Computed values

Compound & Space group & measured & Functional & Calculated least direct gap [eV] \\
\hline
monoclinic Cd3 Cs1 K1 O4 & Cm & - & HSE06 & 1.92 \\
cubic perovskite barium zirconate & - & smallest direct gap = 5.3 eV (cubic perovskite, Gamma-Gamma) & HSE06 & 4.97 \\